Simulation summary

- isolated neutral H–Kr atom pair, pair energy minus the sum of the isolated-atom energies, lowest state found: scalar-relativistic Hartree-Fock (remark: not checked against measurements) pair potential V(r) at r = 0.6 Å 58.87 eV, pair potential V(r) at r = 0.7 Å 36.20 eV, pair potential V(r) at r = 0.8 Å 22.77 eV, pair potential V(r) at r = 0.9 Å 14.85 eV, pair potential V(r) at r = 1 Å 10.21 eV, pair potential V(r) at r = 1.1 Å 7.485 eV
- splitting of a free SeOBr molecule into neutral SeBr and O fragments: PBE0-D3(BJ)//ωB97X-D3(BJ) (remark: not checked against measurements) BDE at 0 K 3.85 eV
- 2H-WSe2 (P63/mmc) with V on 3.12% of the W sites (5.0×10²⁰ cm⁻³), bulk layered crystal, periodic array of neutral dopants, at the undoped r2SCAN+rVV10 lattice, no spin-orbit coupling: TASK on r2SCAN+rVV10 geometries (remark: the same calculation in HSE06 missed its lab check; the sampled k-points may miss some valleys) hole effective mass from the plasma frequency (undoped host in jellium, same p) 0.837 m0, ħω_p (unscreened, undoped host with jellium background, equal hole density) 0.911 eV
- polar orthorhombic (Pca21) Hf0.5Zr0.5O2 with Gd on 6.25% of the cation sites and compensating vacancies on 1.56% of the O sites, (001) film, in-plane biaxial strain -1%, a single quasi-random Hf15Zr15Gd2O63 configuration: r2SCAN+rVV10 (remark: not checked against measurements) tr(ε^S)/3 (static, relative) 22.3, κ along the surface normal of the film (static, fixed strain) 24.6, average high-frequency dielectric constant ε∞ 4.84, static dielectric tensor component ε11 at fixed strain, with 1 along the long axis a 19.4, constant-strain static dielectric constant, b-axis component 23.1, static dielectric constant along the polar c axis at fixed strain 24.6
- amorphous SiBCN containing 8 atomic percent hydrogen (modeled as Si28B24N54C8H10), one NH3 molecule: r2SCAN on r2SCAN+rVV10 geometries (remark: not checked against measurements; the glass is a bond-switching model; for the intact gas, which may also react with the glass; in some cells the gas only turns or shifts at the saddle, or the barrier is only a lower bound for its path, or a lower path may be missing, or counted from a lower form of the glass) 5-cell median of the bottleneck energy on the easiest permeation path through the glass, relative to the permeant in vacuum 0.87 eV, migration barrier from the lowest-energy site to the highest saddle point on the most favorable path through the glass, median across 5 simulation cells 2.63 eV
- the gas-phase reaction Sn(dmap)2 → Sn(dmap) + dmap, dmap: 1-dimethylamino-2-propoxo: a collision-limit estimate on r2SCAN-D4//PBE0-D3(BJ) (remark: not checked against measurements) log10 of an upper bound on the high-pressure rate constant in s⁻¹ at 200 °C -17.6, log10 of an upper bound on the high-pressure rate constant in s⁻¹ at 300 °C -10.7, log10 of an upper bound on the high-pressure rate constant in s⁻¹ at 400 °C -5.9
- α-cristobalite SiO2(101) surface with 4.9 single silanol groups per nm², surface O atom (bonded to Si, and to Zr of the adsorbate; 0.1 Å below the adsorbate-free surface's top heavy atom) beside reacted Zr(NEtMe)4 (turned into C12H34N4Zr (with H2 from the slab, on O)), at a coverage of 0.61/nm²: PBEsol ΔSCF on r2SCAN+rVV10 geometries (remark: its lab check passed, but had no case like this; other products may be lower) oxygen 1s ionisation energy referred to the adsorbate-free surface's vacuum level after calibration against a single measured line 536.66 eV, O 1s core-level shift with respect to the substrate line -1.29 eV
- a-InGaZnO4 at a low density of 5.53 g/cm³, O atom (bonded to 3 Ga at 1.88 to 1.93 Å), no defects, quench #7: LAK on r2SCAN geometries (remark: such values missed their lab check; a learned potential made the glass) ¹⁷O NMR quadrupolar coupling parameter C_Q 4.72 MHz